First-principles data

AgAs2In3Se2 [P-4m2] / r2SCAN+rVV10, harmonic / min. cell-doubling phonon freq. (r2SCAN, imaginary as negative): 17 cm⁻¹ / r2SCAN maximum zone-center phonon frequency without the nonanalytic correction: 228 cm⁻¹ / minimum optical phonon frequency at q = 0 (r2SCAN, imaginary given as negative): 26 cm⁻¹ / avg. phonon freq. (DFT, r2SCAN): 134 cm⁻¹ / r2SCAN ZPE: 25.0 meV/atom / ratio of the upper to the lower edge of the first phononic band gap (r2SCAN with van der Waals correction, 1 if gapless): 1